First-principles data

We ran HSE06-D3(BJ)//r²SCAN+rVV10 with a ωB97M-V cluster correction on the reaction GaCl3(g) → GaCl2* + Cl* (dissociative adsorption) at the two atoms of one dimer (bare Si and bare Si) on Si(001)-(2×1) with all other surface sites capped by H (in-plane supercell area 2.36 nm²) (remark: not checked against measurements) and found that its adsorption energy before reaction (negative if bound) is -1.76 eV.
We ran r²SCAN+rVV10 on the reaction O-InEt2* + NH3 → O-InEt(NH2)* + C2H6 (co-reactant's ligand exchange; following O-H* + InEt3 → O-InEt2* + C2H6; the grafted In is bonded to one O and one OH of the surface) on (101) surface of α-cristobalite SiO2 with 4.9 Q³ silanols per nm² (A_cell = 1.63 nm²) (remark: not checked against measurements; includes a rearrangement of the surface) and found that its adsorption energy before reaction (negative if bound) is -0.80 eV.
We ran r²SCAN+rVV10 on the reaction N-H* + AlHMe2 → N-AlMe2* + H2 (first ligand exchange) on β-phase Si3N4(0001) at coverages of 6.0 NH2 nm⁻² and 6.0 NH nm⁻² (A_cell = 1.50 nm²) (remark: not checked against measurements) and found that its adsorption energy before reaction (negative if bound) is -1.66 eV, its reaction energy (from the separated reactants to the separated products) is -1.14 eV, its reaction energy (from the separated reactants to the separated products, at the best site found) is -1.58 eV, its reaction energy (from the separated reactants to the adsorbed products, before desorption) is -1.22 eV and its desorption energy of the gaseous product is 0.08 eV.
We ran RPBE//r²SCAN+rVV10 on the reaction PCl3(g) → PCl2* + Cl* (dissociative adsorption) at the two atoms of one dimer (bare Ge and bare Ge) on otherwise H-covered Ge(001)-2×1 (2.56 nm² cell) (remark: not checked against measurements) and found that its adsorption energy before reaction (negative if bound) is 0.07 eV and its reaction energy (from the separated reactants to the product) is -1.17 eV.
When the reaction O-H* + GeH4 → O-GeH3* + H2 (first ligand exchange) on hydroxylated α-Al2O3(0001), with 15.3 bridging OH per nm² (1.37 nm² cell) is calculated with rev-vdW-DF2//r²SCAN+rVV10 (remark: not checked against measurements), the adsorption energy before reaction (negative if bound) is -0.25 eV, the reaction energy (from the separated reactants to the separated products) is 0.06 eV, the reaction energy (from the separated reactants to the separated products, at the best site found) is -0.17 eV, the reaction energy (from the separated reactants to the adsorbed products, before desorption) is -0.02 eV and the desorption energy of the gaseous product is 0.09 eV.